Computed values

Q: What does rev-vdW-DF2 give for Nb in place of one Ni atom 4.3 Å below the Al-terminated NiAl(100) surface?
A: The Δz of Nb from the topmost clean-surface atoms (positive outward) is -4.20 Å, the Nb displacement from the ideal lattice site is 0.10 Å, the distance from the niobium atom to its nearest aluminum neighbor is 2.61 Å, the distance from the niobium atom to its nearest nickel neighbor is 2.90 Å, the Bader net atomic charge Q(Nb) is -0.98 e and the maximum relaxation distance of any host atom is 0.21 Å.